[transition-state theory on optB88-vdW//r2SCAN+rVV10] Cu (111), bare, reaction Zr(NMe2)4 → Zr(NMe2)3* + NMe2* (Zr(NMe2)4 = tetrakis(dimethylamido)zirconium) at a full inhibitor layer of acetic acid (bound by AcOH → C2H3O2* + ½ H2; 6.7 per nm²), 1.48 nm² surface unit cell, gas-phase pressure of 10 Pa (remark: not checked against measurements; an unconfirmed saddle; the inhibitors move aside, over an unknown barrier; with estimated vibrations): log10(k/s⁻¹) from the adsorbed state at 250 °C = -3.3
[transition-state theory on ωB97M-V//r2SCAN+rVV10] amorphous Al2O3 with 7.2 OH per nm², reaction O-[C3H9Si]* + MoO2Cl2 → O-MoOCl2(O[C3H9Si])* at a full inhibitor layer of (dimethylamino)trimethylsilane (bound by SiMe3(NMe2) + H* → SiC3H9* + C2H7N; 2.7 per nm²), less one molecule per cell,, 1.11 nm² cell, gas at 10 Pa (remark: not checked against measurements; from a constrained structure, not a true saddle; one patch of a glass that a learned potential made; the slab has a lower form; with estimated vibrations): log10(k/s⁻¹) from the adsorbed state at 400 °C = 0.4